Simulation summary

| Crystal | Case | Functional | Remark | Result |
|---|---|---|---|---|
| amorphous indium gallium oxide with an atomic In:Ga ratio of 1:2 | O atom (bonded to 3 Ga; 2.64 Å from the defect) at an O vacancy (charge 0; the missing O was bonded to 2 In and 2 Ga; nearest metals Ga at 1.5 Å, In at 1.8 Å, In at 2.2 Å, Ga at 2.5 Å and Ga at 3.7 Å) | HSE06 on r2SCAN geometries | such values missed their lab check; a learned potential made the glass | ¹⁷O quadrupolar coupling constant C_Q 5.77 MHz |
| amorphous indium gallium oxide with an atomic In:Ga ratio of 1:1 | O atom (bonded to 3 In; 3.28 Å from the defect) at an O vacancy (charge 0; the missing O was bonded to 3 In and 1 Ga; nearest metals Ga at 1.6 Å, In at 2.1 Å, In at 2.3 Å, In at 2.6 Å and In at 3.2 Å) | LAK on r2SCAN geometries | such values missed their lab check; a learned potential made the glass; the sign means little, as η is near 1 | ¹⁷O quadrupolar coupling constant C_Q -4.14 MHz |
| amorphous indium zinc oxide with an atomic In:Zn ratio of 5:1 | O atom (bonded to 3 In; 3.04 Å from the defect) at an O vacancy (charge +2; the missing O was bonded to 4 In; nearest metals In at 2.2 Å, In at 2.2 Å, In at 2.4 Å, In at 2.4 Å and In at 3.0 Å) | HSE06 on r2SCAN geometries | such values missed their lab check; a learned potential made the glass | ¹⁷O quadrupolar coupling constant C_Q 6.27 MHz |
| amorphous indium gallium oxide with an atomic In:Ga ratio of 3:1 | O atom (bonded to 2 In and 1 Ga; 2.92 Å from the defect) at an O vacancy (charge 0; the missing O was bonded to 4 In; nearest metals In at 1.8 Å, In at 2.0 Å, In at 2.4 Å, In at 2.6 Å and In at 3.3 Å) | HSE06 on r2SCAN geometries | such values missed their lab check; a learned potential made the glass; it may ionize in a larger cell | ¹⁷O quadrupolar coupling constant C_Q 4.51 MHz |
| a-InGaZnO (In:Ga:Zn = 1:2:1) | O atom (bonded to 1 In, 1 Ga and 2 Zn at 1.93 to 2.07 Å), quenched, defect-free, sample ID 8 | DFT-r2SCAN | such values missed their lab check; a learned potential made the glass | ¹⁷O quadrupolar coupling constant C_Q 2.82 MHz; η_Q 0.57 |
| amorphous gallium zinc oxide with an atomic Ga:Zn ratio of 2:1 | O atom (bonded to 1 Ga and 2 Zn; 3.18 Å from the defect) at an O vacancy holding one H (charge +1; as H on metal; the missing O was bonded to 2 Ga and 1 Zn; nearest metals Ga at 1.8 Å, Zn at 2.1 Å, Ga at 2.7 Å, Ga at 3.6 Å and Ga at 3.6 Å) | LAK on r2SCAN geometries | such values missed their lab check; a learned potential made the glass | ¹⁷O quadrupolar coupling constant C_Q 5.56 MHz |
| a-InGaZnO (In:Ga:Zn = 3:2:1) | O atom (bonded to 2 In and 1 Ga; 1.63 Å from the defect) at interstitial H (charge +1; as a hydroxyl; nearest metals In at 2.6 Å, In at 2.6 Å, Ga at 2.6 Å, Ga at 2.7 Å and In at 3.0 Å) | HSE06 on r2SCAN geometries | such values missed their lab check; a learned potential made the glass | ¹⁷O quadrupolar coupling constant C_Q 3.23 MHz |
| a-InGaZnO (In:Ga:Zn = 1:3:6) | O atom (bonded to 1 In, 1 Ga and 2 Zn; 3.10 Å from the defect) at an O vacancy holding one H (charge +1; as H on metal; the missing O was bonded to 1 Ga and 3 Zn; nearest metals Ga at 1.7 Å, Zn at 2.0 Å, Zn at 2.1 Å, Zn at 2.6 Å and Zn at 3.4 Å) | LAK on r2SCAN geometries | such values missed their lab check; a learned potential made the glass | ¹⁷O quadrupolar coupling constant C_Q 3.30 MHz |
| a-InGaZnO4 at a low density of 4.75 g/cm³ | O atom (bonded to 2 In and 1 Ga; to 2 In and 1 Zn without the defect; 2.35 Å from the defect) at an O vacancy with one H 4.3 Å away (charge +1; as H on metal; the missing O was bonded to 2 In and 1 Ga; the metals nearest to the vacant site are Ga at 1.9 Å, In at 2.4 Å, In at 2.9 Å, Zn at 3.3 Å and Zn at 4.0 Å) | HSE06 on r2SCAN geometries | such values missed their lab check; a learned potential made the glass | ¹⁷O quadrupolar coupling constant C_Q 5.99 MHz |
| a-InGaZnO (In:Ga:Zn = 5:1:6) | O atom (bonded to 2 In and 1 Zn; 3.76 Å from the defect) at interstitial H (charge +1; as a hydroxyl; nearest metals Zn at 2.5 Å, Zn at 2.5 Å, Zn at 2.5 Å, Zn at 2.6 Å and Zn at 2.8 Å) | HSE06 on r2SCAN geometries | such values missed their lab check; a learned potential made the glass; includes a lasting rearrangement of the glass | ¹⁷O quadrupolar coupling constant C_Q 4.69 MHz |
| a-InGaZnO (In:Ga:Zn = 2:3:1) | O atom (bonded to 2 Ga and 1 Zn at 1.82 to 1.99 Å), quenched, defect-free, sample ID 5 | HSE06 on r2SCAN geometries | such values missed their lab check; a learned potential made the glass | ¹⁷O quadrupolar coupling constant C_Q 5.79 MHz |
| amorphous In-Ga-Zn oxide (In:Ga:Zn = 3:1:1) | O atom (bonded to 3 In at 2.09 to 2.19 Å), defect-free, quenched sample 6 | HSE06 on r2SCAN geometries | such values missed their lab check; a learned potential made the glass | ¹⁷O quadrupolar coupling constant C_Q 4.48 MHz |
| a-InGaZnO (In:Ga:Zn = 2:1:3) | O atom (bonded to 4 Zn; 2.77 Å from the defect) at an O vacancy holding one H (charge -1; as H on metal; the missing O was bonded to 1 In and 2 Zn; nearest metals Zn at 1.2 Å, In at 1.8 Å, Zn at 2.0 Å, Zn at 3.2 Å and Zn at 3.3 Å) | DFT-r2SCAN | such values missed their lab check; a learned potential made the glass; it may ionize in a larger cell; metals trap two of the electrons, and in HSE06 such forms are almost never as stable as charge +1 | ¹⁷O quadrupolar coupling constant C_Q 2.07 MHz; η_Q 0.79 |
| amorphous gallium zinc oxide with an atomic Ga:Zn ratio of 1:5 | O atom (bonded to 1 Ga and 2 Zn; 3.71 Å from the defect) at interstitial H (charge +1; as a hydroxyl; nearest metals Zn at 2.4 Å, Zn at 2.5 Å, Zn at 2.6 Å, Zn at 2.8 Å and Zn at 2.8 Å) | DFT-r2SCAN | such values missed their lab check; a learned potential made the glass | ¹⁷O quadrupolar coupling constant C_Q 4.34 MHz; η_Q 0.51 |
| amorphous In-Ga-Zn oxide (In:Ga:Zn = 1:1:4) | O atom (bonded to 1 Ga and 2 Zn at 1.83 to 1.93 Å), defect-free, quenched sample 6 | DFT-r2SCAN | such values missed their lab check; a learned potential made the glass | ¹⁷O quadrupolar coupling constant C_Q 3.54 MHz; η_Q 0.47 |
| amorphous gallium zinc oxide with an atomic Ga:Zn ratio of 5:1 | O atom (neighbours Ga at 1.87 Å (which has 4 O), Ga at 1.88 Å (5 O), Ga at 1.98 Å (4 O); 2.66 Å from the defect) at interstitial H (charge -1; as H on metal; nearest metals Ga at 1.5 Å, Ga at 2.4 Å, Ga at 2.6 Å, Ga at 3.0 Å and Ga at 3.1 Å) | LAK on r2SCAN geometries | such values missed their lab check; a learned potential made the glass; usually not the lowest form at this charge | ¹⁷O quadrupolar coupling constant C_Q 3.47 MHz; η_Q 0.53 |
| amorphous In-Zn oxide (In:Zn = 1:3) | O atom (bonded to 1 In and 2 Zn; 2.59 Å from the defect) at interstitial H (charge -1; as H on metal; nearest metals Zn at 1.7 Å, In at 1.9 Å, Zn at 2.2 Å, In at 2.5 Å and Zn at 2.9 Å) | LAK on r2SCAN geometries | such values missed their lab check; a learned potential made the glass; usually not the lowest form at this charge | ¹⁷O quadrupolar coupling constant C_Q 2.18 MHz |
| amorphous indium zinc oxide with an atomic In:Zn ratio of 2:1 | O atom (bonded to 4 In at 2.15 to 2.51 Å), quenched, defect-free, sample ID 6 | DFT-r2SCAN | such values missed their lab check; a learned potential made the glass | ¹⁷O quadrupolar coupling constant C_Q 2.45 MHz; η_Q 0.20 |
| amorphous gallium zinc oxide with an atomic Ga:Zn ratio of 1:2 | O atom (bonded to 4 Zn; 3.01 Å from the defect) at interstitial H (charge -1; as a hydroxyl; nearest metals Zn at 2.2 Å, Zn at 2.4 Å, Zn at 2.5 Å, Zn at 2.6 Å and Zn at 2.7 Å) | DFT-r2SCAN | such values missed their lab check; a learned potential made the glass; metals trap two of the electrons, and in HSE06 such forms are almost never as stable as charge +1; includes a lasting rearrangement of the glass; the sign means little, as η is near 1 | ¹⁷O quadrupolar coupling constant C_Q -1.90 MHz; η_Q 0.97 |
| amorphous In-Ga oxide (In:Ga = 2:1) | O atom (bonded to 4 In at 2.17 to 2.22 Å), defect-free, quenched sample 5 | HSE06 on r2SCAN geometries | such values missed their lab check; a learned potential made the glass; the sign means little, as η is near 1 | ¹⁷O quadrupolar coupling constant C_Q -1.15 MHz |
| amorphous indium gallium oxide with an atomic In:Ga ratio of 1:5 | O atom (bonded to 1 In and 2 Ga at 1.80 to 2.16 Å), quenched, defect-free, sample ID 5 | DFT-r2SCAN | such values missed their lab check; a learned potential made the glass | ¹⁷O quadrupolar coupling constant C_Q 5.00 MHz; η_Q 0.35 |
| a-InGaZnO (In:Ga:Zn = 10:1:1) | O atom (bonded to 3 In and 1 Ga at 2.07 to 2.18 Å), quenched, defect-free, sample ID 5 | DFT-r2SCAN | such values missed their lab check; a learned potential made the glass | ¹⁷O quadrupolar coupling constant C_Q 3.07 MHz; η_Q 0.44 |
| a-InGaZnO (In:Ga:Zn = 4:1:1) | O atom (bonded to 1 In, 2 Ga and 1 Zn; 3.91 Å from the defect) at an O vacancy with one H 3.2 Å away (charge -1; as H on metal; the missing O was bonded to 2 In, 1 Ga and 1 Zn; the metals nearest to the vacant site are Ga at 1.5 Å, In at 1.9 Å, In at 2.1 Å, Ga at 3.7 Å and In at 3.8 Å) | HSE06 on r2SCAN geometries | such values missed their lab check; a learned potential made the glass; it may ionize in a larger cell; metals trap two of the electrons, and in HSE06 such forms are almost never as stable as charge +1; includes a lasting rearrangement of the glass | ¹⁷O quadrupolar coupling constant C_Q 2.60 MHz |
| amorphous In-Ga-Zn oxide (In:Ga:Zn = 1:4:1) | O atom (bonded to 2 In and 1 Zn at 1.89 to 2.12 Å), defect-free, quenched sample 5 | HSE06 on r2SCAN geometries | such values missed their lab check; a learned potential made the glass | ¹⁷O quadrupolar coupling constant C_Q 5.07 MHz |
| amorphous In-Ga-Zn oxide (In:Ga:Zn = 5:1:3) | O atom (bonded to 3 In and 1 Zn; 3.13 Å from the defect) at an O vacancy with one H 2.5 Å away (charge -1; as H on metal; the missing O was bonded to 2 In, 1 Ga and 1 Zn; the metals nearest to the vacant site are In at 1.8 Å, In at 1.9 Å, In at 2.7 Å, In at 3.3 Å and Ga at 3.6 Å) | DFT-r2SCAN | such values missed their lab check; a learned potential made the glass; it may ionize in a larger cell; metals trap two of the electrons, and in HSE06 such forms are almost never as stable as charge +1 | ¹⁷O quadrupolar coupling constant C_Q 2.20 MHz; η_Q 0.73 |
| amorphous form of In2O3 | O atom (bonded to 4 In; 2.76 Å from the defect) at interstitial H (charge -1; as a hydroxyl; nearest metals In at 2.4 Å, In at 2.5 Å, In at 2.7 Å, In at 2.9 Å and In at 2.9 Å) | DFT-r2SCAN | such values missed their lab check; a learned potential made the glass; it may ionize in a larger cell; metals trap two of the electrons, and in HSE06 such forms are almost never as stable as charge +1; includes a lasting rearrangement of the glass | ¹⁷O quadrupolar coupling constant C_Q -1.32 MHz; η_Q 0.26 |
| amorphous gallium zinc oxide with an atomic Ga:Zn ratio of 1:1 | O atom (bonded to 3 Zn; 2.51 Å from the defect) at an O vacancy with one H 2.2 Å away (charge -1; as H on metal; the missing O was bonded to 1 Ga and 3 Zn; the metals nearest to the vacant site are Ga at 1.5 Å, Zn at 1.7 Å, Zn at 1.8 Å, Zn at 2.0 Å and Ga at 3.3 Å) | LAK on r2SCAN geometries | such values missed their lab check; a learned potential made the glass; metals trap two of the electrons | ¹⁷O quadrupolar coupling constant C_Q 3.82 MHz |